DFT results

formula, space group, case, theory, result, experiment
carbon ditelluride, "Cmce, No. 64", at 4 gigapascals, TASK, density of states within about 0.2 eV of the Fermi energy 0.104 states/eV per atom, -
Ta2W3Al2, R-3m, -, HSEsol+SOC, density of states within about 0.2 eV of the Fermi energy 0.459 states/eV per atom, -
LuCuCoP2, I-4m2, on the lattice of LaCuCoP2, HSE06, density of states within about 0.2 eV of the Fermi energy 0.228 states/eV per atom, -
USbSe, P4/nmm, -, rVV10+SOC, density of states within about 0.2 eV of the Fermi energy 1.420 states/eV per atom; maximum atom-resolved spin moment 2.099 Bohr magnetons; largest magnitude of the atomic orbital moment μ_L 2.421 Bohr magnetons, "ordered moment = 1.5 μB (ZrSiS type, for U)"
FePt₄Zn, "P4/mmm, No. 123", -4.5% biaxial strain parallel to (001), AM05, density of states within about 0.2 eV of the Fermi energy 0.616 states/eV per atom; spin polarization near the Fermi level -13.33 %; maximum atom-resolved spin moment 2.830 Bohr magnetons, -
VRuCo₂, "P4/mmm, No. 123", -, vdW-DF-cx, density of states within about 0.2 eV of the Fermi energy 0.979 states/eV per atom; average Fermi velocity 3.343 10⁵ m/s, -
Ir₂O₂BrCl₃, "C2, No. 5", -, LDA, density of states within about 0.2 eV of the Fermi energy 0.641 states/eV per atom, -
Ta₂V₄FeIr, "Pm, No. 6", "+1% [010] uniaxial strain, lateral dimensions fixed", optPBE-vdW, density of states within about 0.2 eV of the Fermi energy 0.725 states/eV per atom, -